Calculated properties

compound, case, theory, remark, ground-state IAO charge of Si [e]
nitrided SiO2 on the polar faces of 4H-SiC, "Si atom (bonded to 2 O at 1.60 to 1.63 Å, 1 N at 1.74 Å and 1 Si at 2.43 Å; 1.5 Å from the defect's centre; 1.8 Å into the amorphous SiO2 from the interface at the Si face (0001) of 4H-SiC) at an O vacancy (charge 0; 2.0 Å into the amorphous SiO2 from the interface at the Si face (0001) of 4H-SiC) in a stack", DFT-HSE06, one small model of the interface, 1.31
nitrided SiO₂ on (001) silicon, Si atom (bonded to 1 O at 1.68 Å and 3 Si at 2.32 to 2.36 Å; 1.2 Å into the Si from the interface) in a stack, DFT-HSE06, one small model of the interface, 0.45
(001) silicon with HfO₂ over an interlayer of SiO₂, Si atom (bonded to 3 O at 1.62 to 1.67 Å and 1 Si at 2.51 Å; 1.4 Å from the defect's centre; 2.4 Å into the amorphous SiO2 from the Si/SiO2 interface at the channel's upper face) at an O vacancy (charge 0; 2.2 Å into the amorphous SiO2 from the Si/SiO2 interface at the channel's upper face) in a stack, DFT-HSE06, one small model of the interface, 1.38